First-principles data

xifengite (Fe5Si3), copper incorporated on the iron sublattice (CuFe) (8-fold site), 1 in 20 by r2SCAN → DOS near EF (about ±0.4 eV) 0.642 states/eV per atom, spin polarization near the Fermi level -56.88 %, net spin magnetization integrated over the cell 34.8 μ_B, largest on-site spin moment 2.259 μ_B
ordered MgIn4.5Ga0.5 (P4/mmm) by LDA → DOS near EF (about ±0.4 eV) 0.473 states/eV per atom